DFT results

Crystal, Symmetry, System, Theory, Remark, Result
the gas-phase ion-pair formation e⁻ + SiMe2(OH)2 → SiMe2(OH)⁺ + OH⁻ + e⁻, -, -, ωB97M-V//ωB97X-D3(BJ), not checked against measurements, thermochemical threshold energy at 0 K 10.10 eV
ferroelectric LiNbO3, #161, "Y dopant on a Nb site, in the growth that favours it most, with chemical potentials relative to the elements of -8.67 eV for Y and -7.72 eV for Nb", r²SCAN with HSE06 band edges, not checked against measurements, formation energy with Fermi level in mid gap 2.06 eV
CH3OH(a) → CH3O(a) + H(a) on the Mo(111) facet, -, -, RPBE//rev-vdW-DF2, not checked against measurements, reaction energy (each species adsorbed separately) -0.92 eV
W, Im-3m, "in tension along [211], other stresses relaxed", r2SCAN meta-GGA, -, Young's modulus (at small strain) 419 GPa
gas-phase reaction SnMe3Br → SnMe2Br + Me, -, -, ωB97M(2)//PBE0-D3(BJ), -, bond dissociation enthalpy at 298 K 294.5 kJ/mol
"amorphous mixed oxide of indium, gallium and zinc in the atomic proportions 5:1:6", -, "Zn atom (bonded to 4 O at 1.95 to 2.06 Å), defect-free, quenched sample 4", r2SCAN meta-GGA, such values missed their lab check; a learned potential made the glass, quadrupole coupling C_Q of ⁶⁷Zn -20.1 MHz; field-gradient asymmetry η 0.28
BBr2 + H⁻ channel of DEA to gaseous BHBr2, -, -, r²SCAN-D4//ωB97X-D3(BJ), not checked against measurements, thermochemical threshold energy at 0 K 3.48 eV
zinc-blende InP, F-43m, "vacancy of In next to a vacancy of P, charge +1, spin 1/2, about Cs symmetry, nucleus: P with 4 In at 2.55 to 2.57 Å, 4.07 Å from the atom with the most spin", r²SCAN on HSE06 geometries, the isotropic part lacks core polarization, isotropic ³¹P hyperfine coupling a 32.4 MHz; axial ³¹P hyperfine coupling b (A∥ = a + 2b) 16.0 MHz
gaseous SiF2Br, -, name: bromodifluorosilyl radical, CCSD(T)//ωB97X-D3(BJ), not checked against measurements, vertical ionization energy 9.71 eV; vertical electron affinity 1.84 eV; adiabatic electron affinity 2.75 eV; anion vertical detachment energy 3.60 eV
Dy2O3, Ia-3, "interstitial Na, in the growth that favours it most, with chemical potentials relative to the elements of 0 eV for Na", r²SCAN with HSE06 band edges, a lower state may be missing; the guest's 4f shell is frozen; not checked against measurements, formation energy with Fermi level at valence band top (charge +1) -2.25 eV; formation energy with Fermi level in mid gap 0.48 eV
clean RuAl(110) surface, -, "surface Al atom (bonded to 6 Ru and 4 Al, and to I and Ti of the adsorbate; 0.1 Å below the adsorbate-free surface's top heavy atom; one of 2 alike) beside reacted TiI4 (split into I3Ti (on Al and Ru) and I (on Al and Ru)), coverage 1.00 per nm²", r²SCAN ΔSCF on r²SCAN+rVV10 geometries, "its lab check passed, but had no case like this; other products may be lower", core-level Al 2p3/2 binding-energy shift (relative to the substrate's own line) 0.38 eV; initial-state part of the Al 2p3/2 shift (relative to the substrate's own line) 0.49 eV; final-state (screening) part of the Al 2p3/2 shift (relative to the substrate's own line) -0.11 eV
alpha-TeO2, -, "Al dopant on a Te site, with the pure elements as reservoirs", HSE06 hybrid DFT, not checked against measurements, formation energy with Fermi level in mid gap -4.51 eV; most stable charge with Fermi level in mid gap -1 e; formation energy with Fermi level at valence band top (charge -1) -2.40 eV; formation energy with Fermi level at valence band top (charge -3) 3.81 eV
alpha-quartz SiO2, P3221, "interstitial O, charge +1, spin 1/2, about C1 symmetry, nucleus: O with 2 Si at 1.58 to 1.64 Å, 3.59 Å from the atom with the most spin", r²SCAN on HSE06 geometries, -, quadrupole coupling eQVzz/h of ¹⁷O -4.97 MHz; net spin on the atom (in its Voronoi cell) 0.030 electrons
SiFClI + H⁻ channel of DEA to gaseous SiHFClI, -, -, PBE0-D3(BJ)//ωB97X-D3(BJ), not checked against measurements, thermochemical threshold energy at 0 K 3.06 eV
dissociative ionization of gaseous VF by electron impact to form V⁺ + F + 2 e⁻, -, -, r²SCAN-D4//ωB97X-D3(BJ), not checked against measurements, thermochemical threshold energy at 0 K 12.60 eV
clean (100) surface of silicon with buckled dimers in a p(2×2) arrangement, -, "one impact of a neutral 50 eV Ar atom, incident along the normal, on a line that passes 1.79 Å from Si at the top and 0.84 Å from Si 1.4 Å below the top, slab at 0 K, depths below the host's highest atom, negative above it", r²SCAN molecular dynamics, "one trajectory, not a mean", distance from the projectile to its nearest atom (at 27.3 fs) 1.51 Å; distance from the projectile to its nearest atom (at 74.9 fs) 2.35 Å; distance from the projectile to its nearest atom (at 207 fs) 2.85 Å; distance from the projectile to its nearest atom (at 279 fs) 2.83 Å; distance from the projectile to its nearest atom (at 357 fs) 4.09 Å
amorphous phase of InGaZnO4 (3 K/ps quench), -, "O atom (bonded to 3 In and 1 Ga; 3.81 Å from the defect) at an O vacancy holding one H (charge -1; as H on metal; the missing O was bonded to 2 In and 1 Ga; nearest metals Ga at 1.5 Å, In at 1.8 Å, In at 2.3 Å, Zn at 3.1 Å and Zn at 3.2 Å)", r2SCAN meta-GGA, "such values missed their lab check; a learned potential made the glass; it may ionize in a larger cell; metals trap two of the electrons, and in HSE06 such forms are almost never as stable as charge +1", quadrupole coupling C_Q of ¹⁷O -2.55 MHz; field-gradient asymmetry η 0.35
amorphous HfO2 surface bearing 6.7 OH groups per nm², -, "reaction O-H* + AlCl3 → O-AlCl2* + HCl (first ligand exchange), 1.19 nm² cell", ωB97M-V//r²SCAN+rVV10, r2SCAN+rVV10 missed its lab check on barriers; a higher saddle may lie on the way; a more strongly bound state lies off this path; one patch of a glass that a learned potential made, "activation barrier (from the adsorbed state) 0.91 eV; overall barrier (largest rise from any state to a later one, desorption included) 1.01 eV"
gas-phase reaction TiI4 + H2O → TiI3(OH) + HI, -, -, ωB97M(2)//PBE0-D3(BJ), not checked against measurements; the barrier from the reactants' complex may be much higher, "activation enthalpy at 298 K (one step, from separated reactants) 62.7 kJ/mol"
an extra Al atom in amorphous Ta4N, -, "relaxed from the largest voids, mean over sites", PBEsol on r²SCAN geometries, not checked against measurements; a learned potential made the glass, solution energy (against bulk Al) -0.38 eV
monoclinic (P21/c) Hf0.5Zr0.5O2 with Y on 3.12% of the cation sites and H on 1.56% of the anion sites, -, "stress-free, one quasi-random Zr16Hf15YO63H cell", DFT (PBEsol), -, mean static permittivity (at fixed strain) 19.2; lowest principal static permittivity (at fixed strain) 15.8; middle principal static permittivity (at fixed strain) 19.9; highest principal static permittivity (at fixed strain) 21.7
reaction TiCpCl3* + H* → TiCl3* + CpH* on Si-terminated C49-TiSi2(021) (axes a < c < b), -, -, RPBE//rev-vdW-DF2, this method puts whole depositions too far uphill; the surface itself rearranges, reaction energy (each species adsorbed separately) -0.02 eV
amorphous In-Ga oxide (In:Ga = 1:1), -, "O atom (bonded to 4 In; 2.71 Å from the defect) at an O vacancy (charge +2; the missing O was bonded to 3 In; nearest metals In at 1.9 Å, In at 2.3 Å, In at 2.4 Å, In at 3.1 Å and Ga at 3.2 Å)", LAK on r²SCAN geometries, such values missed their lab check; a learned potential made the glass, quadrupole coupling C_Q of ¹⁷O 2.51 MHz
NiSi, #62, interstitial B atom, DFT (PBEsol), not checked against measurements, "formation energy relative to that of B's most stable site (extreme Ni-rich limit, where a native defect costs no energy) 1.83 eV; formation energy relative to that of B's most stable site (extreme Si-rich limit, where a native defect costs no energy) 0.89 eV; formation energy relative to that of B's most stable site (chemical potentials midway between their two extremes) 0.79 eV"